DFT results

CCSD(T)//ωB97X-D3(BJ) predicts that cleavage of the GaBr–Cl bond in gas-phase GaClBr (remark: not checked against measurements) has a bond dissociation energy at 0 K of 2.02 eV.